First-principles data

With r2SCAN, we obtain for orthorhombic Ni3Ge2 (Pmma) a resistivity at 300 K with current parallel to a of 26 uOhm cm, a ρb(300 K) of 16 uOhm cm and a ρ (I ∥ c) at 300 K of 47 uOhm cm.